compound  symmetry  system  theory  remark  result  measured
ordered BaAgAs0.5Sb0.5  P-6m2, no. 187  -  HSE06  -  theoretical widest band gap in the vicinity of the Fermi level 0.397 eV; theoretical E_gap (HOMO-LUMO) 0.397 eV  -
Ga2Al4AsSb5  C2, no. 5  neutral Sb-on-Al antisite (next to 4 Sb), 36-site supercell  DD-RSH-CAM  doubtful: the moment doesn't fit the electron count, so bands are partly filled on this k-mesh  theoretical widest band gap in the vicinity of the Fermi level 0.229 eV; theoretical E_gap (HOMO-LUMO) 0.000 eV; net spin magnetisation per cell 1 Bohr magnetons; largest atomic spin magnetic moment 0.062 Bohr magnetons  -
Y2Sc4InN7  Imm2  neutral In-on-Y antisite (site 2 of 2), 28-atom cell  HISS  -  theoretical widest band gap in the vicinity of the Fermi level 2.331 eV; theoretical E_gap (HOMO-LUMO) 2.331 eV  -
CsCl2  I4/mmm, no. 139  -  GW (G0W0 from r2SCAN)  -  theoretical widest band gap in the vicinity of the Fermi level 4.946 eV; theoretical E_gap (HOMO-LUMO) 4.946 eV  -
Mg3HgS4  Cmmm  -  DD-r2SCANH  -  theoretical widest band gap in the vicinity of the Fermi level 1.534 eV; theoretical E_gap (HOMO-LUMO) 1.534 eV  -
thoreaulite (Ta2SnO6)  -  vanadium dopant on a Ta site, 12.5% V doping  HSE06  -  theoretical widest band gap in the vicinity of the Fermi level 2.066 eV; theoretical E_gap (HOMO-LUMO) 2.066 eV  -
Al3PAsSb  C222, no. 21  -  PBEsol  -  theoretical widest band gap in the vicinity of the Fermi level 0.867 eV; theoretical E_gap (HOMO-LUMO) 0.867 eV  -
Na3NbS2Se2  Fmm2  -  HSE06  -  theoretical widest band gap in the vicinity of the Fermi level 2.329 eV; theoretical E_gap (HOMO-LUMO) 2.329 eV  -
MgPbSSe  P-6m2  Sb substituting for S (next to 6 Mg), 1 in 8  r2SCAN+rVV10  doubtful: the moment doesn't fit the electron count, so bands are partly filled on this k-mesh  theoretical widest band gap in the vicinity of the Fermi level 0.435 eV; theoretical E_gap (HOMO-LUMO) 0.000 eV  -
YSc6InN8  C2/m, no. 12  -  LDA  -  theoretical widest band gap in the vicinity of the Fermi level 0.295 eV; theoretical E_gap (HOMO-LUMO) 0.295 eV  -
InGa3Al2N6  P2  -  PBEsol+D3(BJ)  -  theoretical widest band gap in the vicinity of the Fermi level 1.799 eV; theoretical E_gap (HOMO-LUMO) 1.799 eV  -
CaLaAgSe3  P21/m, no. 11  neutral Se vacancy (next to 1 Ag), 24-site supercell  B3LYP  -  theoretical widest band gap in the vicinity of the Fermi level 1.742 eV; theoretical E_gap (HOMO-LUMO) 1.742 eV  -
magnesium telluride (MgTe)  R-3m, no. 166  Bi dopant on a Mg site, 1 out of 14  HSE06+D3(BJ)  -  theoretical widest band gap in the vicinity of the Fermi level 0.850 eV; theoretical E_gap (HOMO-LUMO) 0.850 eV; net spin magnetisation per cell 1 Bohr magnetons; largest atomic spin magnetic moment 0.359 Bohr magnetons  undoped MgTe (phase not stated): band gap 3.49 eV
aluminum tetraoxycarbide (Al4CO4)  Cmc21, no. 36  Nb dopant on an Al site (site 3 of 3), 12.5% Nb doping  HSE06  -  theoretical widest band gap in the vicinity of the Fermi level 2.005 eV; theoretical E_gap (HOMO-LUMO) 1.712 eV; net spin magnetisation per cell 2 Bohr magnetons  -
ordered Mg0.375Zn0.625S0.875Se0.125  P3m1, no. 156  neutral Mg-on-Zn antisite (site 1 of 5), 48-site supercell  HSE06  -  theoretical widest band gap in the vicinity of the Fermi level 2.976 eV; theoretical E_gap (HOMO-LUMO) 2.976 eV  -
SrScPO  Pmc21, no. 26  N dopant on an O site, 1 out of 8  HSE06  -  theoretical widest band gap in the vicinity of the Fermi level 2.206 eV; theoretical E_gap (HOMO-LUMO) 0.000 eV  -